Calculated properties

[r²SCAN] intermetallic Nb2Sn (space group P4_2/mnm, No. 136): volume = 19.1 Å³/atom